amorphous Ta₂O₅-doped TiO₂ (7.5 mol% Ta₂O₅) by r2SCAN+rVV10 (remark: a learned potential made the glass) => average Born effective charge of O -2.66 e, average Born effective charge of Ta 6.81 e, average Born effective charge of Ti 5.31 e
amorphous In₂O₃-HfO₂-SiO₂ (molar ratio 47.1:27.9:25) by r2SCAN+rVV10 (remark: a learned potential made the glass) => average Born effective charge of Hf 4.87 e, average Born effective charge of In 3.26 e, average Born effective charge of O -2.14 e, average Born effective charge of Si 3.33 e
amorphous Hf₀.₇Al₀.₃O₀.₇₄N₀.₇₄ by r2SCAN+rVV10 (remark: a learned potential made the glass) => average Born effective charge of Al 2.88 e, average Born effective charge of Hf 4.73 e, average Born effective charge of N -3.11 e, average Born effective charge of O -2.54 e
amorphous Ti88Mg12 oxide by r2SCAN+rVV10 (remark: a learned potential made the glass) => average Born effective charge of Mg 2.37 e, average Born effective charge of O -2.60 e, average Born effective charge of Ti 5.24 e
amorphous TiO₂-doped Al₂O₃ (24.6 mol% TiO₂) by r2SCAN+rVV10 (remark: a learned potential made the glass) => average Born effective charge of Al 2.88 e, average Born effective charge of O -1.95 e, average Born effective charge of Ti 4.08 e
amorphous Ga37Mg29In28Sn6 oxide by r2SCAN+rVV10 (remark: a learned potential made the glass) => average Born effective charge of Ga 2.89 e, average Born effective charge of In 3.15 e, average Born effective charge of Mg 2.07 e, average Born effective charge of O -2.01 e, average Born effective charge of Sn 3.92 e
amorphous ZnO-doped SiO₂ (5 mol% ZnO) by r2SCAN+rVV10 (remark: a learned potential made the glass) => average Born effective charge of O -1.59 e, average Born effective charge of Si 3.18 e, average Born effective charge of Zn 1.77 e
amorphous SiO₂-Li₂O-B₂O₃ (molar ratio 67.5:21.9:10.6) by r2SCAN+rVV10 (remark: a learned potential made the glass) => average Born effective charge of B 2.22 e, average Born effective charge of Li 1.05 e, average Born effective charge of O -1.60 e, average Born effective charge of Si 3.13 e
amorphous Se₈₉Ge₁₁ by r2SCAN+rVV10 (remark: a learned potential made the glass) => average Born effective charge of Ge 2.35 e, average Born effective charge of Se -0.29 e
amorphous Al79La16Ti5 oxide by r2SCAN+rVV10 (remark: a learned potential made the glass) => average Born effective charge of Al 2.80 e, average Born effective charge of La 4.01 e, average Born effective charge of O -2.00 e, average Born effective charge of Ti 4.03 e
amorphous Se₇₂Ge₁₆Sn₁₂ by r2SCAN+rVV10 (remark: a learned potential made the glass) => average Born effective charge of Ge 2.43 e, average Born effective charge of Se -1.00 e, average Born effective charge of Sn 2.81 e
amorphous Ge28Se53S19 by r2SCAN+rVV10 (remark: a learned potential made the glass) => average Born effective charge of Ge 2.41 e, average Born effective charge of S -1.28 e, average Born effective charge of Se -0.81 e
amorphous In₀.₈₈Zn₀.₁₂O₁.₄₄ by r2SCAN+rVV10 (remark: a learned potential made the glass) => average Born effective charge of In 3.25 e, average Born effective charge of O -2.17 e, average Born effective charge of Zn 2.16 e
amorphous Si61Al15Mg13B11 oxynitride with 61% N by r2SCAN+rVV10 (remark: a learned potential made the glass) => average Born effective charge of Al 2.74 e, average Born effective charge of B 2.00 e, average Born effective charge of Mg 2.09 e, average Born effective charge of N -2.25 e, average Born effective charge of O -1.93 e, average Born effective charge of Si 3.16 e
amorphous Hf₀.₆₄Lu₀.₃₆O₀.₇₃N₀.₇₃ by r2SCAN+rVV10 (remark: a learned potential made the glass) => average Born effective charge of Hf 4.60 e, average Born effective charge of Lu 3.76 e, average Born effective charge of N -3.24 e, average Born effective charge of O -2.68 e
amorphous Se₅₈Te₂₀Sb₁₇Ge₅ by r2SCAN+rVV10 (remark: a learned potential made the glass) => average Born effective charge of Ge 2.62 e, average Born effective charge of Sb 3.15 e, average Born effective charge of Se -1.43 e, average Born effective charge of Te 0.83 e